DFT results

formula & space group & case & functional & result \\
\hline
Ge$_{2}$Si$_{5}$C$_{5}$Sn$_{2}$ & #160 & - & MACE-MPA-0 (machine-learned potential) & formation enthalpy 0.37 eV per atom \\
hafnium zirconium tin selenide (Hf$_{2}$ZrSn$_{2}$Se$_{10}$) & #164 & (0001)-plane biaxial strain: +1% & r²SCAN+D3(BJ) & atomic volume 26.0 Å3/atom \\
Co-Pd-Pt compound Co$_{4}$Pd$_{4}$Pt$_{5}$ & #87 & - & EAM (force field) & lowest zone-center optical phonon frequency (negative if imaginary) 64.30 1/cm \\
scandium indium sulfide (Sc$_{2}$InS) & #166 & - & r2SCAN meta-GGA & DOS within ~0.2 eV of E$_{F}$ 0.487 states/eV per atom; Fermi-surface average of v$_{F}$ 4.064 10⁵ m/s; G$_{VRH}$ 46.45 GPa; aggregate Young's modulus Y (VRH) 117.0 GPa; c$_{11}$ 140.7 GPa; c$_{12}$ 34.61 GPa \\